Simulation summary

* ligand redistribution NiCl$_2$(g) + Ga(CH$_3$)$_3$(g) → Ni(CH$_3$)Cl(g) + Ga(CH$_3$)$_2$Cl(g): collision-limit rate theory on ωB97M-V//ωB97X-D3(BJ) (remark: not checked against measurements; no saddle was found, and the real rate may be far lower; the pair may be trapped as a complex) log10 of an upper bound on the reaction probability per collision (100 °C, high-pressure limit) -0.2, log10 of an upper bound on the reaction probability per collision (200 °C, high-pressure limit) -0.1, log10 of an upper bound on the reaction probability per collision (300 °C, high-pressure limit) -0.1, log10 of an upper bound on the reaction probability per collision (400 °C, high-pressure limit) -0.1
* amorphous ZrSiO4, one H2O molecule, at one cell's lowest site, centred 2.42 Å from the nearest atom of the undisturbed glass, closest contact H to O 1.60 Å: PBE0-D3(BJ) on r2SCAN+rVV10 geometries (remark: not checked against measurements; a learned potential made the glass; bonds of the glass change; for the intact gas, which may also react with the glass) solution energy (from the free gas, negative if bound) -1.24 eV
* single Co adatom at a close-packed step of Mo(110): transition-state theory on PBEsol with r2SCAN+rVV10's prefactor (remark: the same calculation in r2SCAN+rVV10 missed its lab check on barriers; functionals disagree on its spin; the prefactor is assumed, and may be tenfold off) rate per path of descending the step by exchange (25 °C) 0.0041 s⁻¹, rate per path of descending the step by exchange (100 °C) 3.9 s⁻¹, rate per path of descending the step by exchange (250 °C) 9400 s⁻¹, rate per path of descending the step by exchange (400 °C) 710000 s⁻¹
* amorphous InGaZnO$_4$ slab bearing 6.9 OH per square nanometer of surface, band of the bend of OH bonded to Ga and In (the 2nd highest in wavenumber of 3 such; one mode per cell) at the reacting site after the step O-H* + AlMe3 → O-AlMe2* + CH4, A$_{cell}$ = 1.2 nm²: rev-vdW-DF2 (remark: such values missed their lab check in r2SCAN+rVV10; one small patch, and a learned potential made the glass; the product may have lower forms) harmonic wavenumber 802 cm-1
* rutile SnO$_2$(110) fluorinated to a coverage of 9.3 F atoms/nm², reaction Sn(C2H5)* + F* + C2H6(g) → Sn(C2H5)2* + HF(g) at a top Sn atom (originally bonded to 5 O and 1 F), A = 1.29 nm² per surface cell: HSE06-D3(BJ)//r2SCAN+rVV10 (remark: not checked against measurements; a state may be metastable; sensitive to the slab's thickness) reaction energy of the ligand's uptake 3.23 eV
* tetragonal N$_3$Ta$_4$ in I4/mmm, Sn$_\text{i}$ migration, vacancy-ordered B1 superstructure: PBEsol on r2SCAN geometries (remark: not checked against measurements; a lower path may be missing) migration barrier (within the (001) plane) 4.01 eV, upper bound on the migration barrier (in all three dimensions) 5.65 eV, solution energy at the highest saddle (against bulk Sn) 12.34 eV
* dissociation of adsorbed N(CH$_3$)$_2$ into adsorbed CH$_3$NCH$_2$ and H on the N-covered, Si-terminated NbSi$_2$(10$\bar{1}$2) surface (5.9 N nm⁻²), lateral cell area: 1.53 nm²: harmonic transition-state theory on rev-vdW-DF2 (remark: this method missed its lab check on clean surfaces' barriers; the surface itself rearranges; the layer has a lower arrangement that the search missed; the barrier may be too low, as DFT didn't follow the whole path) log10 of the forward rate constant in s⁻¹ (200 °C) 0.9, log10 of the forward rate constant in s⁻¹ (300 °C) 3.1, log10 of the forward rate constant in s⁻¹ (400 °C) 4.7
* a single Au adatom at an A step (with a square microfacet) of Ru(0001): transition-state theory on RPBE with PBEsol's prefactor (remark: the same calculation in r2SCAN+rVV10 missed its lab check on barriers; only a scale, as the barrier is under 3 kT) rate per path of hopping on the terrace (100 °C) 5e+10 s⁻¹, rate per path of hopping on the terrace (250 °C) 1.2e+11 s⁻¹, rate per path of hopping on the terrace (400 °C) 1.9e+11 s⁻¹
* Ti(CH$_3$)Cl$_3$(ads) on C54-TiSi$_2$(111) (Si-term., 10.3 Cl/nm² preadsorbed), lateral cell area: 1.36 nm²: RPBE//rev-vdW-DF2 (remark: the same calculation in rev-vdW-DF2 missed its lab check on clean surfaces; the surface itself rearranges; the layer rearranges into a lower form than its reference; it may split as it lands; the layer has a lower arrangement that the search missed; may include a further rebuilding of the surface) adsorption energy (negative if bound) 0.23 eV
* β-ZrF$_4$($\bar{1}$11) surface, reaction Zr* + 4 F* + 3 H2(g) → Zr vacancy + ZrH3F(g) + 3 HF(g) at a top Zr atom (originally bonded to 6 F), A = 1.80 nm² per surface cell: ωB97M-V//r2SCAN+rVV10 (remark: r2SCAN+rVV10 missed its lab check on which materials etch) overall reaction energy per atom removed 9.46 eV
* 4H-CSi in P6$_3$mc, Sc$_\text{Si}$–Be$_\text{Si}$ complex, 4H structure, charge state -1, defect point group C1: PBEsol at r2SCAN's lattice (remark: the structure may be metastable in r2SCAN; the structure changed as it relaxed) mean distance from Be to 3 C neighbours (for the defect's Be, 96-site cell, one k-point) 1.806 Å
* t-HfO$_2$ (110) slab in vacuum (P42/nmc, 6 cation layers), planes indexed using lattice constants 3.6, 3.6, 5.2 Å, after adsorption of 1 NH$_3$ on each face of the 26 Å² cell: r2SCAN+rVV10 (remark: not checked against measurements; it may have no barrier to the lower form; sensitive to the arrangement of H; only metastable) magnitude of the difference between its faces' vacuum levels 0.02 eV